Simulation summary

* tetragonal PtPd<sub>3</sub>Ni<sub>4</sub> in I4/mmm, #139, biaxially strained by -3% in the (001) plane: PBEsol+SOC density of states within about 0.2 eV of the Fermi level 1.562 states/eV per atom, largest spin moment on one atom 0.701 μB, largest orbital moment on one atom, in size 0.088 μB
* monoclinic Sn<sub>2</sub>Cr<sub>3</sub>S<sub>8</sub> in C2/m, #12: PBEsol formation energy -0.58 eV/atom
* tetragonal Pt<sub>2</sub>PdFe<sub>9</sub> in P4/mmm, #123: PBEsol+SOC density of states within about 0.4 eV of the Fermi level 1.204 states/eV per atom, largest spin moment on one atom 2.663 μB, largest orbital moment on one atom, in size 0.085 μB
* trigonal TiWS<sub>2</sub>Se<sub>2</sub> in P-3m1, #164: rev-vdW-DF2 bulk modulus 50 GPa